{"compound": "K4InBrCl4", "space_group": "#8", "method": "vdW-DF2", "direction-averaged hole mass m_h (harmonic mean) [mₑ]": 1.034}
{"compound": "Cs2CuMnI5Cl", "space_group": "#42", "method": "r2SCAN+rVV10", "remark": "doubtful", "direction-averaged hole mass m_h (harmonic mean) [mₑ]": 0.589, "largest single-site spin moment (m_max) [μB]": 4.227}
{"compound": "CsLiTlBi", "space_group": "#160", "method": "BEEF-vdW", "direction-averaged hole mass m_h (harmonic mean) [mₑ]": 0.385}
{"compound": "LuOBr", "space_group": "#166", "system": "freestanding sheet, layer number N = 1", "method": "r2SCAN+D3(BJ)", "direction-averaged hole mass m_h (harmonic mean) [mₑ]": 1.266}
{"compound": "Sr2Te5Se", "space_group": "#35", "method": "r2SCAN+rVV10", "direction-averaged hole mass m_h (harmonic mean) [mₑ]": 0.892, "median photon energy of the optical transitions [eV]": 3.017, "enthalpy of mixing ΔH_mix from the P-421m end members SrTe3 and SrSe3 [meV per atom]": 33.81}
{"compound": "Cs2PtCl2Br2", "space_group": "#25", "method": "DFT-PBEsol", "remark": "doubtful", "direction-averaged hole mass m_h (harmonic mean) [mₑ]": 4.089}
{"compound": "Rb2SrZn2SeS3", "space_group": "Cm", "method": "DFT (r2SCAN)", "remark": "doubtful", "direction-averaged hole mass m_h (harmonic mean) [mₑ]": 1.025}
{"compound": "NiSeS5F2", "space_group": "P1", "method": "r2SCAN+rVV10", "remark": "doubtful", "direction-averaged hole mass m_h (harmonic mean) [mₑ]": 1.242}
{"compound": "CaZnO2", "space_group": "#62", "method": "DFT (r2SCAN)", "remark": "doubtful", "direction-averaged hole mass m_h (harmonic mean) [mₑ]": 1.336}
{"compound": "La2BiSbO4Te2", "space_group": "Amm2", "method": "DFT-PBEsol", "direction-averaged hole mass m_h (harmonic mean) [mₑ]": 0.745, "Voigt–Reuss–Hill shear modulus [GPa]": 34.74, "Hill Young's modulus E_H [GPa]": 89.97, "max. Γ phonon freq. (computed cell) [cm⁻¹]": 505.4, "enthalpy of mixing ΔH_mix from the I4mm end members LaBiO2Te and LaSbO2Te [meV per atom]": -9.038, "VRH Poisson's ratio": 0.295}
{"compound": "CoTeMoO6", "space_group": "#18", "method": "rVV10", "remark": "not the ground state; doubtful", "direction-averaged hole mass m_h (harmonic mean) [mₑ]": 7.839}
{"compound": "CaAgTeI", "space_group": "#12", "method": "r2SCAN+D3(BJ)", "direction-averaged hole mass m_h (harmonic mean) [mₑ]": 0.561}
{"compound": "Cs3K3TeS2Se3", "space_group": "#146", "method": "DFT-PBEsol", "remark": "doubtful", "direction-averaged hole mass m_h (harmonic mean) [mₑ]": 2.814}
{"compound": "Mg6TeSe5", "space_group": "#12", "method": "HSE12", "remark": "doubtful", "direction-averaged hole mass m_h (harmonic mean) [mₑ]": 0.593}
{"compound": "AlCl3", "space_group": "R-3", "system": "sheet, 4 layers", "method": "r2SCAN+D3(BJ)", "remark": "doubtful", "direction-averaged hole mass m_h (harmonic mean) [mₑ]": 2.038}
{"compound": "Ba2AlGa3Se8", "space_group": "#6", "method": "AM05", "direction-averaged hole mass m_h (harmonic mean) [mₑ]": 0.799}
{"compound": "YSc4AlN6", "space_group": "#12", "method": "DFT (r2SCAN)", "direction-averaged hole mass m_h (harmonic mean) [mₑ]": 0.370}
{"compound": "Ca2BiF", "space_group": "#129", "method": "DFT-PBEsol", "direction-averaged hole mass m_h (harmonic mean) [mₑ]": 0.310, "Voigt–Reuss–Hill shear modulus [GPa]": 26.77, "Hill Young's modulus E_H [GPa]": 67.52, "c11 [GPa]": 80.28, "c12 [GPa]": 35.11}
{"compound": "LaCO3F", "space_group": "#189", "method": "DFT (r2SCAN)", "remark": "doubtful", "direction-averaged hole mass m_h (harmonic mean) [mₑ]": 2.283}
{"compound": "1T-CaI2", "method": "r2SCAN+D3(BJ)", "direction-averaged hole mass m_h (harmonic mean) [mₑ]": 0.760}
{"compound": "Mg2Cd4TeSe5", "space_group": "#1", "method": "DFT (r2SCAN)", "direction-averaged hole mass m_h (harmonic mean) [mₑ]": 0.389, "enthalpy of mixing ΔH_mix from the Cc end members MgCd2Te3 and MgCd2Se3 [meV per atom]": 12.03}
{"compound": "BaHfSn2O7", "space_group": "C2", "method": "mBJ", "direction-averaged hole mass m_h (harmonic mean) [mₑ]": 2.391}
{"compound": "BaAl2S4", "space_group": "#125", "method": "r2SCAN+SOC", "direction-averaged hole mass m_h (harmonic mean) [mₑ]": 0.955}
{"compound": "KSbSSe", "space_group": "#8", "method": "DFT-PBEsol", "remark": "doubtful", "direction-averaged hole mass m_h (harmonic mean) [mₑ]": 1.318}
{"compound": "Y2CI2", "space_group": "P-3m1", "system": "sheet, 2 layers", "method": "optB88-vdW", "direction-averaged hole mass m_h (harmonic mean) [mₑ]": 0.352}
{"compound": "SrScCuSeTe2", "space_group": "#63", "method": "r2SCAN-L", "direction-averaged hole mass m_h (harmonic mean) [mₑ]": 0.364}
{"compound": "MgBeSi2As3P", "space_group": "#1", "method": "hybrid DFT (HSE06)", "direction-averaged hole mass m_h (harmonic mean) [mₑ]": 0.311, "enthalpy of mixing ΔH_mix from the I-4 end members MgBeSi2As4 and MgBeSi2P4 [meV per atom]": 3.056}
{"compound": "CsRbK2Pt2Te4", "space_group": "#5", "method": "hybrid DFT (HSE06)", "direction-averaged hole mass m_h (harmonic mean) [mₑ]": 0.613, "Voigt–Reuss–Hill shear modulus [GPa]": 8.97, "Hill Young's modulus E_H [GPa]": 23.82, "enthalpy of mixing ΔH_mix from the Imm2 end members RbKPtTe2 and CsKPtTe2 [meV per atom]": 0.809, "VRH Poisson's ratio": 0.328, "longitudinal wave speed c_L in a polycrystal [km s⁻¹]": 2.497}
{"compound": "AgBC4N4", "space_group": "P-43m", "method": "TPSS", "remark": "doubtful", "direction-averaged hole mass m_h (harmonic mean) [mₑ]": 5.109}
{"compound": "BaCuO4", "space_group": "#2", "method": "DFT (r2SCAN)", "remark": "doubtful", "direction-averaged hole mass m_h (harmonic mean) [mₑ]": 2.759}
{"compound": "SrAg2GeS4", "space_group": "#31", "method": "DFT (r2SCAN)", "direction-averaged hole mass m_h (harmonic mean) [mₑ]": 0.874}
{"compound": "NaAg3ZrS4", "space_group": "#215", "method": "DFT (r2SCAN)", "direction-averaged hole mass m_h (harmonic mean) [mₑ]": 0.773, "Voigt–Reuss–Hill shear modulus [GPa]": 13.13, "Hill Young's modulus E_H [GPa]": 34.98, "c11 [GPa]": 63.70, "c12 [GPa]": 20.33, "c44 [GPa]": 9.27}